Simulation summary

MnFe$_{3}$ [P2/m, no. 10] by WC (remark: doubtful: it includes the strain energy of another functional's geometry) => formation enthalpy 0.07 eV per atom
monoclinic Y2O3 [C2/m] by vdW-DF-cx => formation enthalpy -3.92 eV per atom [measured: Y2O3 (Ia-3): formation enthalpy = -1905.3 kJ/mol (298 K)]
Nd$_{4}$NiAs [P4/mcc, no. 124] by DFT (PBE) => formation enthalpy -0.47 eV per atom
Cu6SnSb [Pmm2] by BLYP (remark: doubtful: it relaxed to a cell whose proportions differ from the given one's by over 8%) => formation enthalpy 0.16 eV per atom
Co3Ni2Si10 [C2/m] by DFT (PBE) (remark: doubtful: it includes the strain energy of another functional's geometry) => formation enthalpy -0.45 eV per atom
Na3NbS4 [I-43m] by PET-OMat-S (machine-learned potential) => formation enthalpy -1.08 eV per atom
cubic VN by vdW-DF (remark: doubtful: it includes the strain energy of another functional's geometry) => formation enthalpy -1.16 eV per atom [measured: formation enthalpy = -217.3 kJ/mol (B1)]
InAlSb2 [P3m1] by DFT (PBE) => formation enthalpy -0.12 eV per atom
HfTiVN3 [P3m1] by r2SCAN meta-GGA (remark: doubtful: it includes the strain energy of another functional's geometry) => formation enthalpy -1.69 eV per atom
TiWNi2 [P4/mmm] by MACE-MPA-0 (machine-learned potential) => formation enthalpy -0.09 eV per atom
SrLaFeO4 [Cmcm] by PW91 => formation enthalpy -2.69 eV per atom
GeInSbS$_{4}$ [I$\bar{4}$m2, no. 119] by PET-OMAD-S (machine-learned potential) => formation enthalpy -0.30 eV per atom
SnGeSi3 [Cm] by PET-OMat-S (machine-learned potential) => formation enthalpy 0.09 eV per atom
In$_{4}$AlP$_{3}$Sb$_{2}$ [Cm, no. 8] by LAK (remark: doubtful: it includes the strain energy of another functional's geometry) => formation enthalpy -0.36 eV per atom
Y$_{2}$WO$_{6}$ [Ccce, no. 68] by DFT (PBEsol) => formation enthalpy -3.10 eV per atom [measured: Y2WO6 (P2/c): formation enthalpy = -2929 kJ/mol]
Be$_{12}$Ta [I4/mmm, no. 139] by DFT (PBEsol) => formation enthalpy -0.14 eV per atom
Cs2PtC2 [P-3m1] by DFT-LDA (remark: doubtful: it includes the strain energy of another functional's geometry) => formation enthalpy -0.04 eV per atom
TiNbS3Te [P3m1] by DFT (PBE) (remark: doubtful: it includes the strain energy of another functional's geometry) => formation enthalpy -1.00 eV per atom
MgPtO2 [R-3m] by SevenNet-0 (machine-learned potential) => formation enthalpy -1.41 eV per atom
WCo3GeSi3 [R3] by DFT (PBEsol) => formation enthalpy -0.35 eV per atom
rock-salt SnC by SevenNet-l3i5 (machine-learned potential) => formation enthalpy 1.23 eV per atom
SiGeO$_{2}$S$_{2}$ [Cmmm, no. 65] by DFT (PBE) => formation enthalpy -0.77 eV per atom
Cu$_{2}$GaInO$_{4}$ [P$\bar{3}$m1, no. 164] by SevenNet-0+D3(BJ) (machine-learned potential) => formation enthalpy -1.23 eV per atom
NbPC [R$\bar{3}$m, no. 166] by r2SCAN meta-GGA (remark: doubtful: it includes the strain energy of another functional's geometry) => formation enthalpy 0.55 eV per atom
FeAu$_{7}$ [Im$\bar{3}$m, no. 229] by r2SCAN meta-GGA => formation enthalpy 0.12 eV per atom
Y$_{4}$Se$_{3}$ [R$\bar{3}$m, no. 166] by DFT (PBEsol) => formation enthalpy -1.59 eV per atom
Re$_{2}$STe$_{3}$ [P3m1, no. 156] by rVV10 => formation enthalpy 0.20 eV per atom
GeZnO$_{2}$ [P3m1, no. 156] by DFT (PBE) => formation enthalpy -1.04 eV per atom
CrTi$_{3}$ZrN$_{5}$ [I4mm, no. 107] by DFT-LDA (remark: doubtful: it includes the strain energy of another functional's geometry) => formation enthalpy -2.07 eV per atom
HfTiGe$_{2}$ [Pmma, no. 51] by DFT-LDA => formation enthalpy -0.53 eV per atom
NaSrLaWO$_{6}$ [F$\bar{4}$3m, no. 216] by DFT (PBE) => formation enthalpy -2.58 eV per atom
GdNiCu$_{8}$Ge$_{2}$ [I4$_{1}$/amd, no. 141] by PBE+U => formation enthalpy -0.16 eV per atom